DFT results

crystal & symmetry & theory & remark & energy of mixing from Bi2SnO5 and Bi2SiO5 in the Cmc21 structure [meV/atom] \\
\hline
Bi$_4$SnSiO$_{10}$ & Cm & DFT-PBEsol & doubtful: the cell and its end members may not have kept one structure & 6.522 \\